GaAl₄P₂As₃ in R3m, rhombohedral, neutral As-on-Ga antisite, 70-atom host supercell, chemical potentials taken from the elemental phases by HSE06 (remark: doubtful: it includes the strain energy of another functional's geometry) → formation enthalpy 2.6 eV
PdNi₂Sn₄ in R3̄m, rhombohedral, neutral Sn interstitial, 28-atom host supercell, chemical potentials taken from the elemental phases by PBEsol (remark: doubtful) → formation enthalpy 1.3 eV
MoFe₂Pt₃ in P4/mmm, tetragonal by PBEsol → net magnetic moment μ 1.1 μB per atom
Nb₂Al in I4/mcm, tetragonal by WC → electronic DOS in a window of about ±0.4 eV centered on the Fermi energy 0.733 states/eV per atom
Pd₂SeS₃ in P2₁, monoclinic by r2SCAN → smallest interatomic separation 2.098 angstrom
ZrMoSi in Pnma, orthorhombic, substitutional Au impurity at the Mo site, 25% Au-doped by rSCAN → electronic DOS in a window of about ±0.4 eV centered on the Fermi energy 0.508 states/eV per atom
Zr₄FeGa in P4/mcc, tetragonal, neutral C at an interstitial site, 24-atom supercell by r2SCAN → largest displacement magnitude among host-lattice atoms 0.563 angstrom
Sc₆PtSe₂ (101̄0) in P6̄2m, hexagonal, 6.5 Å thick layer by HSE12s (remark: doubtful: it includes the strain energy of another functional's geometry) → specific surface energy 0.7 J/m^2